Ni₅In (Cmmm) (collinear AFM, moments changing sign from one (100) plane to the next) was studied in r²SCAN-L, where its near-Fermi-level density of states (DOS, window half-width ≈ 0.4 eV) equals 1.524 states/eV per atom and its maximum local spin moment equals 0.152 Bohr magnetons.
Within r2SCAN, LiBa₂PtO₆ (I4/mmm) is found to have a near-Fermi-level density of states (DOS, window half-width ≈ 0.4 eV) of 0.710 states/eV per atom.
Within EV93, Ta₈Nb₂Pd (C2/m) (uniaxial [010] strain of -0.8%) is found to have a near-Fermi-level density of states (DOS, window half-width ≈ 0.4 eV) of 0.963 states/eV per atom.
Within PBEsol, Pd₇AuIn₄ (P6̄m2) is found to have a near-Fermi-level density of states (DOS, window half-width ≈ 0.4 eV) of 0.358 states/eV per atom.